DFT results

| crystal | symmetry | case | method | remark | distance r(Li–Ge) to the 11th nearest Ge (counting atoms neighbouring Li or its site before relaxation) [Å] | length of the 12th to 13th shortest Li···Ge contacts among Ge atoms neighboring Li or its site before relaxation [Å] |
|---|---|---|---|---|---|---|
| diamond-cubic germanium | Fd-3m, #227 | Li substitutional (LiGe), charge state -3, Li relaxed off-center, resembling an interstitial–vacancy pair | r2SCAN | rough, as its electronic state depends on the k-points | 5.67 | 5.74 |